## ZnSc(PO4)(SO4) in I-4m2
DFT (r2SCAN) results
formation energy from the elements: -2.30 eV atom⁻¹

## K3Er2P3O12 in #15
hybrid DFT (HSE06) results
remark: 4f levels left out
calculated band gap: 6.91 eV

## Ni10Li3CsTe2O18 in #12
r2SCAN+U results
remark: the magnetic order is undecided
net magnetic moment μ: 0.12 Bohr magnetons per atom

## Cd3KC2 in #71
a learned potential, on a structure that the potential relaxed and DFT didn't results
mean atomic volume of the structure optimised with a machine-learned potential and not with DFT: 22.04 Å³/atom
E_f (MLIP energy and geometry, not DFT-relaxed): -0.002 eV atom⁻¹
MLIP energy above competing phases (MLIP-relaxed structure, no DFT relaxation): 60 meV per atom

## Ga20Sn4TeO40 in C2/m
r2SCANh results
formation energy from the elements: -1.98 eV atom⁻¹

## NbTa in #131
DFT (r2SCAN) results
net magnetic moment μ: 0.00 Bohr magnetons per atom

## hexagonal rhenium diboride(20-21)
DFT (r2SCAN) results
specific surface energy: 3.71 J/m^2

## TiMgSi2Te6 in #146
DFT (r2SCAN) results
G-modulus: 12 GPa
Young's modulus E: 31 GPa